With HSE, we obtain for bismuth at the magnesium position in rutile magnesium fluoride (space group P4_2/mnm) a closest bismuth–fluorine distance, charge state 0 of 2.25 Å, an off-center distance of the Bi dopant, charge state 0 of 0.02 Å, a closest bismuth–fluorine distance, charge state -1 of 2.26 Å, an off-center distance of the Bi dopant, charge state -1 of 0.04 Å, a closest bismuth–fluorine distance, charge state -2 of 2.28 Å and an off-center distance of the Bi dopant, charge state -2 of 0.91 Å.